Calculated properties

We ran r²SCAN on an In atom (neighbours O at 2.10, 2.11, 2.20 and 2.21 Å; H at 1.82 Å; nearest metal In at 3.24 Å; 1.82 Å from the defect) at an O vacancy with one H 3.9 Å away (charge +1; as H on metal; the missing O was bonded to 1 In and 3 Zn; the metals nearest to the vacant site are Zn at 2.0 Å, Zn at 2.1 Å, Zn at 2.4 Å, In at 2.5 Å and In at 3.0 Å) in In-Ga-Zn oxide (amorphous, 3:1:1 metal atomic ratio) (remark: such values missed their lab check, which had only other elements; a learned potential made the glass) and found that its quadrupole coupling C_Q of ¹¹⁵In is -118 MHz and its field-gradient asymmetry η is 0.70. When an In atom (bonded to 5 O; 3.56 Å from the defect) at an O vacancy holding one H (charge -1; as H on metal; the missing O was bonded to 2 In and 2 Zn; nearest metals Zn at 1.8 Å, In at 1.8 Å, Zn at 2.3 Å, In at 2.3 Å and Zn at 3.3 Å) in amorphous In-Zn oxide (In:Zn = 2:1) is calculated with r²SCAN (remark: such values missed their lab check, which had only other elements; a learned potential made the glass; the structure isn't a minimum in HSE06; it may ionize in a larger cell; metals trap two of the electrons, and in HSE06 such forms are almost never as stable as charge +1), the quadrupole coupling C_Q of ¹¹⁵In is 212 MHz and the field-gradient asymmetry η is 0.55. When an In atom (bonded to 6 O at 2.09 to 2.61 Å) in a-In-Zn-O (cation ratio In:Zn = 5:1) (defect-free, melt-quenched sample 3) is calculated with r²SCAN (remark: such values missed their lab check, which had only other elements; a learned potential made the glass), the quadrupole coupling C_Q of ¹¹⁵In is -255 MHz and the field-gradient asymmetry η is 0.86.